First-principles data

crystal; space group; system; method; remark; result
cubic titanium ruthenium iron germanide TiRuFeGe; F-43m; -; MACE-MPA-0 (machine-learned potential); -; bulk modulus 263 GPa
LaFCl2; R3m; -; HSE06+D3; -; "density 3.881 g/cm³; mean distance to the nearest neighbour 2.692 Å; lattice constant a 4.160 Å; mean distance from the Cl site to its 6 nearest neighbours 2.983 Å"
monoclinic molybdenum arsenide Mo₂As₃; C2/m; -1% [001] uniaxial strain; PBEsol+DMFT; -; calculated band gap 0.00 eV
tetragonal tantalum iridium phosphide Ta₄Ir₅P₅; I-4; pressure: 4 GPa; PBEsol; doubtful; electron effective mass 0.49 electron masses
tetragonal Ta-Ni-Al-In compound Ta₂Ni₂AlIn; P-4m2; with the lattice vectors of Ta₂Pt₂AlIn; LDA; -; "elastic constant C44 59.23 GPa; Poisson's ratio (Hill average) 0.206; longitudinal speed of sound in a polycrystal 4.265 km/s; transverse speed of sound in a polycrystal 2.596 km/s; elastic Debye temperature 322.5 K"
monoclinic InAl₂NSb₂; Cm; -; r2SCAN; -; formation energy -0.31 eV per atom
C2F3N; Cmc21; at 3 GPa; HSE06+D3; -; volume 12.1 Å³ per atom
triclinic Si₄CSn₂Ge; P1; Cm ordering, 33% unlike pairs; r2SCAN; -; volume 20.6 Å³ per atom
monoclinic Cd₂Ge₂PAs₃; C2; -; r2SCAN; -; "density 5.289 g/cm³; mean distance to the nearest neighbour 2.451 Å; lattice constant a 8.386 Å; lattice constant b 11.17 Å; lattice constant c 8.387 Å; β of the conventional cell 90.40 °"
rhombohedral NiGaSi₂O₆; R3; -; PBEsol+SOC; -; "density of states within about 0.2 eV of the Fermi level 0.509 states/eV per atom; largest spin moment on one atom 1.001 μB; largest orbital moment on one atom, in size 0.195 μB"
trigonal Re₃Se₄Te₂; P3m1; pressure: 3 GPa; vdW-DF-cx; -; density of states within about 0.2 eV of the Fermi level 0.925 states/eV per atom
tetragonal titanium palladium nickel boride Ti₂Pd₄Ni₂B; I4/mmm; -; r2SCAN; -; volume 13.4 Å³ per atom
tetragonal La₅SbBi₄; I4/m; +1% [001] uniaxial strain; r2SCAN; -; mean transverse strain -0.110 %
face-centered cubic Ir; -; -; PBEsol; -; "density of states within about 0.2 eV of the Fermi level 0.898 states/eV per atom; mean Fermi velocity 7.996 10⁵ m/s"
tetragonal Cs₅AuO₂Se; P4/mmm; -; LAK; -; calculated smallest direct gap 1.118 eV
tetragonal Pb₂SnSiP₄; I-4; -; rVV10+U; doubtful: the gap is so narrow that the bands may be inverted; electron effective mass 0.35 electron masses